Computed values

GFN1-xTB (tight binding) run on In5PAs4 (I-4), -3% uniaxial strain along [100] finished: ΔE vs. the undeformed cell = 2.452 meV/atom, σ (uniaxial, tension positive) = -0.926 GPa
PET-MAD-S 1.6 (machine-learned potential) run on HfNb2Mo3N6 (P3m1), -1.5% uniaxial strain along [1-100] finished: ΔE vs. the undeformed cell = 2.780 meV/atom, σ (uniaxial, tension positive) = -5.687 GPa
PET-OMat-S (machine-learned potential) run on Ni3FeMn2 (Pmmm), shear strain of +4.5% between the [010] and [100] directions finished: ΔE vs. the undeformed cell = 7.594 meV/atom, stress in shear = 4.563 GPa
PBE+D3(BJ) run on Bi2Te2Se (R-3m), under biaxial strain of -4.5% in the (0001) plane, other dimensions fixed finished: ΔE vs. the undeformed cell = 44.61 meV/atom, half-trace of the in-plane stress tensor (compression negative) = -5.517 GPa
PBE run on Sn3Hf3N8 (R-3m), (11-20) plane strained biaxially by -1% finished: ΔE vs. the undeformed cell = 3.152 meV/atom, half-trace of the in-plane stress tensor (compression negative) = -3.759 GPa
GFN1-xTB (tight binding) run on Co3NiSi4 (R3), -0.75% biaxial strain in the (0001) plane finished: ΔE vs. the undeformed cell = 0.898 meV/atom, half-trace of the in-plane stress tensor (compression negative) = -1.727 GPa
CHGNet 0.3.0 (machine-learned potential) run on indium gallium zinc oxide (R3m), under biaxial strain of +2% in the (0001) plane, other dimensions fixed finished: ΔE vs. the undeformed cell = 9.070 meV/atom, half-trace of the in-plane stress tensor (compression negative) = 5.629 GPa
PET-OMat-S (machine-learned potential) run on nickel cobalt sulphide (Fd-3m), (110) plane strained biaxially by -3.6% finished: ΔE vs. the undeformed cell = 27.92 meV/atom, half-trace of the in-plane stress tensor (compression negative) = -9.462 GPa
LDA run on indium orthophosphate (Pnma), ε_[010] = -2.4%, uniaxial finished: ΔE vs. the undeformed cell = 3.038 meV/atom, σ (uniaxial, tension positive) = -3.313 GPa
PBEsol run on trigonal NaK3Se2O8, ε_[1-100] = -3%, uniaxial finished: ΔE vs. the undeformed cell = 2.236 meV/atom, σ (uniaxial, tension positive) = -1.492 GPa
PBE run on ordered Sn0.5Si0.5O2 (Cc), ε_[100] = -1%, uniaxial finished: ΔE vs. the undeformed cell = 0.206 meV/atom, σ (uniaxial, tension positive) = -0.276 GPa
SevenNet-l3i5 (machine-learned potential) run on cerium tritelluride, 2D sheet, +2% equibiaxial in-plane strain finished: ΔE vs. the undeformed cell = 9.302 meV/atom, average in-plane stress σ2D (+ tensile, − compressive) = 2.899 N/m
PET-OMat-S (machine-learned potential) run on TaSiC2 (P3m1), (0001) plane strained biaxially by -1.2% finished: ΔE vs. the undeformed cell = 4.527 meV/atom, half-trace of the in-plane stress tensor (compression negative) = -4.972 GPa
MACE-MPA-0 (machine-learned potential) run on BaFeO3 (Pm-3m), +0.75% shear strain between [001] and [110] finished: ΔE vs. the undeformed cell = 0.186 meV/atom, stress in shear = 0.608 GPa
PBEsol run on tin(II) oxide, 2D sheet, -1% equibiaxial in-plane strain finished: ΔE vs. the undeformed cell = 1.884 meV/atom, average in-plane stress σ2D (+ tensile, − compressive) = -0.841 N/m
PBE run on CoHfGe2Si2 (R3m), (11-20) plane strained biaxially by -3% (remark: doubtful) finished: ΔE vs. the undeformed cell = 22.75 meV/atom
PBEsol run on ordered W0.75Mo0.25O3 (I4mm), (001) plane strained biaxially by -1.2% finished: ΔE vs. the undeformed cell = 5.864 meV/atom, half-trace of the in-plane stress tensor (compression negative) = -5.322 GPa
SevenNet-l3i5 (machine-learned potential) run on NiPtFe (P3m1), under biaxial strain of +3% in the (0001) plane, other dimensions fixed finished: ΔE vs. the undeformed cell = 17.78 meV/atom, half-trace of the in-plane stress tensor (compression negative) = 5.782 GPa
rigid-ion Morse (force field) run on TiZrBa2O6 (P4/mmm), under biaxial strain of +1.5% in the (001) plane, other dimensions fixed finished: ΔE vs. the undeformed cell = 7.435 meV/atom, half-trace of the in-plane stress tensor (compression negative) = 5.523 GPa
PBE+D3(BJ) run on BiSb5Te6 (P3m1), ε_[11-20] = +1%, uniaxial finished: ΔE vs. the undeformed cell = 0.513 meV/atom, σ (uniaxial, tension positive) = 0.537 GPa
PBEsol run on ordered Mg0.25Zn0.75O (Cm), shear strain of +3.6% between the [010] and [100] directions finished: ΔE vs. the undeformed cell = 1.893 meV/atom, stress in shear = 1.426 GPa
PBEsol run on Fe2Co3Ga (P4/mmm), -3% biaxial strain in the (100) plane (remark: doubtful) finished: ΔE vs. the undeformed cell = 15.17 meV/atom
PET-OMat-S (machine-learned potential) run on CdY2S4 thiospinel, (001) plane strained biaxially by +1.5% finished: ΔE vs. the undeformed cell = 2.587 meV/atom, half-trace of the in-plane stress tensor (compression negative) = 1.076 GPa
PET-OMat-S (machine-learned potential) run on BaNi2As2 (C2/m), +1.6% biaxial strain in the (001) plane, other dimensions held finished: ΔE vs. the undeformed cell = 4.431 meV/atom, half-trace of the in-plane stress tensor (compression negative) = 2.030 GPa
SevenNet-0 (machine-learned potential) run on Nb4CN3 (Cmmm), shear strain of +1.12% between the [001] and [010] directions finished: ΔE vs. the undeformed cell = 0.207 meV/atom, stress in shear = 0.530 GPa
Stillinger-Weber (force field) run on Mo2WS4TeSe, 2D sheet, -1.5% equibiaxial in-plane strain finished: ΔE vs. the undeformed cell = 5.494 meV/atom, average in-plane stress σ2D (+ tensile, − compressive) = -2.028 N/m
PBE run on Au3Pd (C2/m), under biaxial strain of +2.4% in the (100) plane, other dimensions fixed (remark: doubtful) finished: ΔE vs. the undeformed cell = 17.05 meV/atom
PET-OMat-S (machine-learned potential) run on Ta3ZrC4 (C2/m), (001) plane strained biaxially by +1% finished: ΔE vs. the undeformed cell = 4.369 meV/atom, half-trace of the in-plane stress tensor (compression negative) = 5.901 GPa
PBE run on Mg3CTe (Pm-3m), (001) plane strained biaxially by +1.6% finished: ΔE vs. the undeformed cell = 3.330 meV/atom, half-trace of the in-plane stress tensor (compression negative) = 2.025 GPa
SevenNet-l3i5+D3(BJ) (machine-learned potential) run on ordered Ge0.5Sn0.5Se2, 2D sheet, +1.6% equibiaxial in-plane strain finished: ΔE vs. the undeformed cell = 4.706 meV/atom, average in-plane stress σ2D (+ tensile, − compressive) = 1.120 N/m
MACE-MPA-0 (machine-learned potential) run on Si2GeO6 (C2), (010) plane strained biaxially by -1.6% finished: ΔE vs. the undeformed cell = 2.561 meV/atom, half-trace of the in-plane stress tensor (compression negative) = -1.898 GPa
PBE run on Al2InN3 (Cmc21), +3% biaxial strain in the (001) plane finished: ΔE vs. the undeformed cell = 23.24 meV/atom, half-trace of the in-plane stress tensor (compression negative) = 9.707 GPa